According to r²SCAN+rVV10, Pb₂Ru(CN)₆ (P-3) has a mean atomic volume of 16.5 A^3/atom.